Simulation summary

1. ScInAl2N4 (Pmm2), neutral In vacancy, 32-atom cell: PBE0-1/3 net spin moment of the cell 3 μB, largest spin moment on one atom 0.321 μB
2. M-YTaO4 (C2/c), Mn substituting for Ta, 1 in 4: mBJ net spin moment of the cell 2 μB, largest spin moment on one atom 1.437 μB
3. MgSe3Zn2 (#119), Mg-site Cu, 20% Cu: DFT (PBEsol) (remark: doubtful: the moment doesn't fit the electron count, so bands are partly filled on this k-mesh) net spin moment of the cell 0.785 μB, largest spin moment on one atom 0.220 μB
4. MgO5SiV (#9), neutral Si antisite on the vanadium site, 32-atom cell: SCAN net spin moment of the cell 3 μB, largest spin moment on one atom 1.011 μB
5. MnPtNi2N (P4/mmm), Fe substituting for Mn, 1 in 8: HSE06 hybrid DFT net spin moment of the cell 13.26 μB, largest spin moment on one atom 3.567 μB
6. O6Ta2V (#136), Ta-site Zr, 1 in 8: OFR2 (remark: not the ground state) net spin moment of the cell 11 μB, largest spin moment on one atom 2.251 μB
7. Bi2Te (#164), Bi-site Mn (site 2 of 3), 1 in 24: SOGGA (remark: doubtful: the moment doesn't fit the electron count, so bands are partly filled on this k-mesh) net spin moment of the cell 4.665 μB, largest spin moment on one atom 4.201 μB
8. Ge2Si (#164), neutral Ge monovacancy (next to 3 Ge and 1 Si), 24-atom cell: WC net spin moment of the cell 0.000 μB, largest spin moment on one atom 0.000 μB